Calculated properties

Task: estimate the r2SCAN+rVV10 result for ZnCoS2 (space group R3m).
Answer: volume per atom 18.6 Å³/atom